| formula | symmetry | case | theory | remark | result |
|---|---|---|---|---|---|
| Pt7Ru5 | Cm | point defect V_Ru (q = 0) (site 1 of 5), 36 atoms/cell | r²SCAN | - | average DOS within approximately ±0.4 eV of the Fermi level 0.980 states/eV per atom |
| C8Mo3Si5 | R3m | - | HSE06 | - | E_f 0.18 eV atom⁻¹ |
| CaLa3Pt8 | Cm | K substituting for La (next to 1 Ca, 3 La and 12 Pt), 1 in 9 | rMS-RPBEl | doubtful: it includes the strain energy of another functional's geometry | substitution energy 2.77 eV |
| Y3Ag2Al | P-3m1 | neutral Ag vacancy, 36-atom cell | MS-B86bl | - | average DOS within approximately ±0.4 eV of the Fermi level 0.741 states/eV per atom |
| AuMg3Pd2Sc3 | - | (10-10) slab, ~12 Å thick, indexed on the ordered crystal's axes | GAM | - | average DOS within approximately ±0.2 eV of the Fermi level 0.927 states/eV per atom |
| Mn2Fe4CoNiPd4 | Pmm2 | - | PET-OMat-S (machine-learned potential) | - | average volume per atom 13.4 Å³/atom |
| TiW2 | I4/mmm | (001) surface, 19.0 Å thick | HSE06 | - | average DOS within approximately ±0.2 eV of the Fermi level 0.786 states/eV per atom |
| Ba2CaF18Ti3 | Immm | - | vdW-DF-cx | doubtful | m_e* 8.89 m_e |
| N8Sc7Y | P4/mmm | - | PBE0 | - | theoretical max. energy gap near E_F 1.554 eV; theoretical HOMO-LUMO gap 1.554 eV |
| MgYNi2Ga2 | P-3m1 | (10-10) surface, 7.2 Å film | r²SCAN | - | mean nearest-neighbor separation 2.461 angstrom; slab thickness d between the centres of the outermost atoms 5.776 angstrom; minimum distance between any two atoms 2.282 angstrom |
| PdSSe | P3m1 | - | r2SCAN+D3(BJ) | - | theoretical density 6.544 g cm⁻³; mean nearest-neighbor separation 2.449 angstrom; average distance from Se to its 3 nearest neighbors 2.492 angstrom; average distance from S to its 3 nearest neighbors 2.427 angstrom |
| CaPd4Ga2Al | R-3m | (10-10) surface, 3.7 Å film | r2SCAN+D3(BJ) | - | WF 3.44 eV |
| NbPd9Ag2 | P4/mmm | Pt substituting for Pd (site 1 of 4), 1 in 18 | r2SCAN+SOC | - | average DOS within approximately ±0.4 eV of the Fermi level 0.763 states/eV per atom |
| Al3As6Ga5P2 | Pm | point defect V_Al (q = 0) (site 1 of 3), 32-atom simulation cell, with respect to the elemental phases | optPBE-vdW | doubtful: it includes the strain energy of another functional's geometry | ΔE_f 3.56 eV |
| O3PdTe | P21/m | point defect N_O (3-fold site), 1 of 18 replaced | TASK | - | net spin magnetisation per cell 0.996 μ_B; maximum local spin moment 0.414 μ_B |
| RuZr4 | I4/m | point defect V_Zr (q = 0), 25-atom supercell, Ru-rich conditions | PET-OMat-S (machine-learned potential) | - | ΔE_f 2.03 eV |
| Be2F8K2Sr | R-3m | point defect B_Be, 1 of 8 replaced | MACE-MPA-0 (machine-learned potential) | - | substitution energy 2.37 eV |
| Ca3RhFeO6 | R-3c | neutral Fe-on-Rh antisite, 44-atom cell, from the pure elements | r²SCAN | - | ΔE_f -1.18 eV |
| AgBO2 | C2/m | - | optB86b-vdW | - | theoretical max. energy gap near E_F 1.722 eV; theoretical HOMO-LUMO gap 1.722 eV |
| AgSe4Te | P2/c | (110) surface, 7.9 Å thick | optPBE-vdW | - | average DOS within approximately ±0.2 eV of the Fermi level 0.449 states/eV per atom |
| TiNiAl5 | P4/mmm | Zn substituting for Ni, 1 in 4 | PBEsol+DMFT | - | largest screened d-shell local moment in the paramagnetic phase 0.196 μ_B; maximum equal-time d-shell moment 1.668 μ_B |
| Ag2Au3Zn2 | C2/m | (001) surface, 18.9 Å thick | r2SCAN+D3(BJ)-ATM+SOC | - | average DOS within approximately ±0.2 eV of the Fermi level 0.302 states/eV per atom |
| Ti3Sn | - | (110) film, about 10 Å thick | HISS | - | average DOS within approximately ±0.2 eV of the Fermi level 0.490 states/eV per atom |
| HfO8RuW2 | Cmm2 | (010) surface, 3.4 Å thick | r²SCAN | - | specific surface energy 1.10 J/m^2 |
| tetragonal H4IN | - | ultrathin sheet, 2 layers thick | BEEF-vdW | - | direction-averaged hole mass m_h (harmonic mean) 6.061 m_e |
| Cu2Mg3PtY3 | P-62m | - | LDA | - | average DOS within approximately ±0.4 eV of the Fermi level 0.918 states/eV per atom |
| Nb2S8SnTi | C2 | point defect Ag_Sn, 1 of 4 replaced | r2SCAN+D3(BJ) | - | cell parameter a 11.51 angstrom; cell length b 7.083 angstrom; unit-cell parameter c 6.083 angstrom; average bond length at the dopant site (6 nearest neighbors) 2.685 angstrom; volumetric strain based on volume per atom -0.010 % |
| Co5IrTi2V4 | Imm2 | - | PBEsol | - | magnetic moment per atom 0.75 μB per atom |
| NaCl-type SSr | - | (001) surface, 9.0 Å thick | PET-OMat-S (machine-learned potential) | - | specific surface energy 0.38 J/m^2 |
| Cu2Rh7Sr3 | C2/m | point defect V_Rh (q = 0) (7-fold site), 36 atoms/cell | HSE06 | - | average DOS within approximately ±0.4 eV of the Fermi level 0.586 states/eV per atom |
| RbCl2F | P4/mmm | (110) surface, 11.2 Å film | PBEsol | - | specific surface energy 0.08 J/m^2 |
| BaCaPtAl | R3m | K substituting for Ba, 1 in 7 | MS1 | - | average DOS within approximately ±0.4 eV of the Fermi level 0.825 states/eV per atom |